DFT results

We ran transition-state theory on ωB97M-V//r²SCAN+rVV10 on the reaction O-[C3H9Si]* + WF6 → O-WF5* + [C3H9Si]F at a full inhibitor layer of (dimethylamino)trimethylsilane (bound by SiMe3(NMe2) + H* → SiC3H9* + C2H7N; 2.8 per nm²) on amorphous SiO<sub>2</sub> surface bearing 4.1 OH groups per nm² (surface cell area 1.45 nm², p = 10 Pa) (remark: not checked against measurements; one patch of a glass that a learned potential made; the slab has a lower form; with estimated vibrations) and found that its k<sub>B</sub> T² d ln k/dT for the reaction from the adsorbed state at 400 °C is 1.38 eV, its log10 of the first-order rate constant for reaction of the adsorbed species, in s⁻¹, at 400 °C is 0.3, its decadic logarithm of the reverse reaction rate constant, k in s⁻¹, at 400 °C is 1.4 and its decadic logarithm of the reaction probability per incident molecule at 400 °C is -13.8.
We ran transition-state theory on optB88-vdW//r²SCAN+rVV10 on the reaction H2 → H* + H* (on the surface's metal atoms) on TiN (100), bare (surface cell area 1.16 nm², p = 10 Pa) (remark: r2SCAN+rVV10 missed its lab check on barriers) and found that its k<sub>B</sub> T² d ln k/dT for the reaction from the adsorbed state at 250 °C is 1.14 eV, its log10 of the first-order rate constant for reaction of the adsorbed species, in s⁻¹, at 250 °C is 1.3, its decadic logarithm of the reverse reaction rate constant, k in s⁻¹, at 250 °C is 7.7 and its decadic logarithm of the reaction probability per incident molecule at 250 °C is -12.5.
We ran transition-state theory on ωB97M-V//r²SCAN+rVV10 on the reaction N-H* + Ru(dmpd)2 → N-Ru(dmpd)* + Hdmpd (Ru(dmpd)2 = bis(2,4-dimethylpentadienyl)ruthenium) on amorphous Si3N4 with 4.3 NH2 and 4.3 NH per nm² (1.16 nm² cell, gas at 10 Pa) (remark: r2SCAN+rVV10 missed its lab check on sticking probabilities; its edge-sharing tetrahedra may be unusually reactive; one patch of a glass that a learned potential made; the slab has a lower form) and found that its k<sub>B</sub> T² d ln k/dT for the reaction from the adsorbed state at 250 °C is 1.49 eV, its log10 of the first-order rate constant for reaction of the adsorbed species, in s⁻¹, at 250 °C is -2.7, its decadic logarithm of the reverse reaction rate constant, k in s⁻¹, at 250 °C is 7.6 and its decadic logarithm of the reaction probability per incident molecule at 250 °C is -11.7.
We ran transition-state theory on optB88-vdW//r²SCAN+rVV10 on the reaction HfCl4 → HfCl3* + Cl* at a full inhibitor layer of trimethoxy(propyl)silane (bound by Si(nPr)(OMe)3 → SiC5H13O2* + CH2O* + ½ H2; 2.0 per nm²) on bare W(110) (1.48 nm² cell, gas at 10 Pa) (remark: not checked against measurements; a lower path may exist; from a constrained structure, not a true saddle; the inhibitors move aside, over an unknown barrier; the top may be a constrained point on the way into the layer; with estimated vibrations) and found that its k<sub>B</sub> T² d ln k/dT for the reaction from the adsorbed state at 250 °C is 1.48 eV, its log10 of the first-order rate constant for reaction of the adsorbed species, in s⁻¹, at 250 °C is -0.9, its decadic logarithm of the reverse reaction rate constant, k in s⁻¹, at 250 °C is 5.3 and its log10 of the gross forward rate per site in s⁻¹ at 250 °C, not corrected for the reverse reaction is -0.9.
When the reaction Hf(NMe2)4 → C8H23HfN4* + H* (by C-H scission; Hf(NMe2)4 = tetrakis(dimethylamido)hafnium) at a full inhibitor layer of benzaldehyde (bound by benzaldehyde → C7H5O* + ½ H2; 2.5 per nm²) on clean Ru(0001) surface (surface cell area 1.57 nm², p = 10 Pa) is calculated with transition-state theory on r²SCAN+rVV10 (remark: not checked against measurements; the inhibitors move aside, over an unknown barrier; with estimated vibrations), the k<sub>B</sub> T² d ln k/dT for the reaction from the adsorbed state at 250 °C is 0.20 eV, the log10 of the attempt frequency for reaction from the adsorbed state in s⁻¹ at 250 °C is 8.6, the log10 of the first-order rate constant for reaction of the adsorbed species, in s⁻¹, at 250 °C is 6.7, the decadic logarithm of the reverse reaction rate constant, k in s⁻¹, at 250 °C is 6.4 and the decadic logarithm of the reaction probability per incident molecule at 250 °C is -4.4.
We ran transition-state theory on optB88-vdW//r²SCAN+rVV10 on the reaction [C4H10O3Si]H* + HfCp(NMe2)3 → [C4H10O3Si]Hf(C5H5)(NMe2)2* + HNMe2 (HfCp(NMe2)3 = (cyclopentadienyl)tris(dimethylamido)hafnium) at a full inhibitor layer of butyltrihydroxysilane (bound by Si(nBu)(OH)3 + OH* → SiC4H11O3* + H2O; 4.2 per nm²) on amorphous HfO<sub>2</sub> surface bearing 6.7 OH groups per nm² (surface cell area 1.19 nm², p = 10 Pa) (remark: not checked against measurements; from a constrained structure, not a true saddle; one patch of a glass that a learned potential made; the reference layer relaxed to a lower form; with estimated vibrations) and found that its k<sub>B</sub> T² d ln k/dT for the reaction from the adsorbed state at 250 °C is 0.62 eV, its log10 of the first-order rate constant for reaction of the adsorbed species, in s⁻¹, at 250 °C is 2.2 and its decadic logarithm of the reaction probability per incident molecule at 250 °C is -7.4.
We ran transition-state theory on r²SCAN+rVV10 on the reaction O-H* + AlMe3 → O-AlMe2* + CH4 (AlMe3 = trimethylaluminium) on amorphous Al<sub>2</sub>O<sub>3</sub> surface bearing 7.2 OH groups per nm² (surface cell area 1.11 nm², p = 10 Pa) (remark: this method missed its lab check on sticking probabilities; a lower path may exist; includes a surface proton's move; one patch of a glass that a learned potential made; the slab has a lower form) and found that its k<sub>B</sub> T² d ln k/dT for the reaction from the adsorbed state at 250 °C is 0.25 eV, its log10 of the attempt frequency for reaction from the adsorbed state in s⁻¹ at 250 °C is 12.8 and its log10 of the first-order rate constant for reaction of the adsorbed species, in s⁻¹, at 250 °C is 10.4.